DFT results

Formula & Space group & System & Functional & κph [W/(m K)] & κL (isotopically pure) [W/(m K)] & Phonon thermal conductivity κph in grains of size 100 nm [W/(m K)] & Lattice thermal diffusivity αL [mm²/s] & Isochoric heat capacity per unit volume [MJ/(m³ K)] & Specific-heat-weighted anharmonic phonon linewidth in percent of frequency \\
\hline
LaInTeO6 & P-31c, no. 163 & at 300 K & r2SCAN & 5.8 & 5.8 & 4.0 & 2.6 & 2.20 & 1.4 \\
CuCd2(PO4)2 & P-1, no. 2 & at 600 K & r2SCAN & 2.0 & 2.0 & 1.7 & 0.69 & 2.88 & 5.2 \\
LaY2ScSe6 & R3 & at 600 K & r²SCAN+rVV10 & 0.95 & 0.95 & 0.78 & 0.66 & 1.44 & 5.5 \\
LiAlAs2O7 & C2, no. 5 & at 600 K & r2SCAN & 2.7 & 2.7 & 2.4 & 0.79 & 3.41 & 6.1 \\